Simulation summary

| compound | symmetry | case | theory | result | experimental value |
|---|---|---|---|---|---|
| tetragonal perovskite PbTiO3 | - | - | GGA-PBE | a-axis lattice constant 3.844 Å; unit-cell parameter c 4.757 Å; ρ 7.161 g/cm^3; mean distance to the closest neighbouring atom 1.991 Å; mean nearest-neighbour distance of Ti 1.745 Å | a = 3.9, c = 4.142 Å (tetragonal perovskite, 298 K, X-ray powder diffraction), density 7.9 g/cm³ (single crystal) |
| TaS2 | - | sheet | r2SCAN+D3(BJ) | a-axis lattice constant 3.372 Å; mean distance to the closest neighbouring atom 2.468 Å; geometric thickness (center to center of the outermost atoms) 3.034 Å | - |
| MoSe2 | - | sheet, 180°-twisted bilayer, Se-on-Se stacking | PBE+D3(BJ) | a-axis lattice constant 3.280 Å; mean distance to the closest neighbouring atom 2.530 Å; geometric thickness (center to center of the outermost atoms) 10.33 Å; spacing d between monolayer centers in the bilayer 6.978 Å | - |
| AgCu3Ni2Sn2 | Pmm2 | - | r²SCAN | a-axis lattice constant 4.011 Å; lattice parameter b 4.025 Å; unit-cell parameter c 7.084 Å; ρ 9.487 g/cm^3; mean distance to the closest neighbouring atom 2.634 Å; mean interatomic distance between tin and its 12 nearest neighbouring atoms 2.733 Å | - |